formula; space group; functional; remark; result
Bi₂SnRh₃; Cmcm, No. 63; r²SCAN; -; V/N 20.3 Å³/atom
Li6Sn4O11; P-1; r²SCAN; -; "average Bader volume per Li atom 3.2 Å3; average Bader volume per Sn atom 9.9 Å3; average Bader volume per O atom 15.1 Å3"
RbKReH9; Pnma; r²SCAN; -; electron effective mass m* 4.00 m₀
TaCuS₂; P6₃mc, No. 186; r²SCAN; -; "nearest-neighbour bond length d(Cu–S) 2.19 Å; nearest-neighbour bond length d(Ta–S) 2.48 Å"
Sn₂IrMg; Cmcm, No. 63; r²SCAN; -; V/N 20.4 Å³/atom
Mg3Ni3MnO8; R-3m; r²SCAN+U; -; energy separation to the next valence band of the same spin 0.00 eV
Ba2MgSbO6; Fm-3m; r²SCAN; -; V/N 13.8 Å³/atom
Cs3BiSc2Te6; C2/m; r²SCAN+rVV10; -; "hull distance 5 meV/atom; cohesive energy of the solid 3.59 eV per atom; density 5.45 g/cm^3; formation energy E_f calculated with spin–orbit coupling (SOC) -1.205 eV per atom"
Pd₅RhMg₆; Cmmm, No. 65; r²SCAN; metallic, and in good metals electrons carry most of the heat; "bulk/shear modulus ratio 3.17; longitudinal sound velocity 4.69 km s⁻¹; speed of sound (transverse waves) 2.21 km s⁻¹; v_m 2.49 km s⁻¹; Debye temperature θ_D 297 K; minimum phonon thermal conductivity 0.82 W/(m·K)"
Ba2RhIrN2; Pmmm; r²SCAN; -; "average Bader volume per Ba atom 24.2 Å3; average Bader volume per Rh atom 24.2 Å3; average Bader volume per Ir atom 26.2 Å3; average Bader volume per N atom 12.6 Å3"
Pt₆PdSb₂; Immm, No. 71; r²SCAN; -; "hyperbolic spectral bandwidth Δ(ħω) 0.00 eV; average interband ε₂ between 800 and 2500 nm 41"
AgRb₂AsS₄; Fddd, No. 70; r²SCAN+rVV10; -; "electron effective mass m_n* (density of states) 0.61 m₀; N_c at 300 K 1.2e+19 cm^-3; energy offset of the second conduction band from the first 0.64 eV; effective mass (holes) 2.0 m₀; hole DOS effective mass 3.3 m₀; VB effective density of states at 300 K 1.5e+20 cm^-3"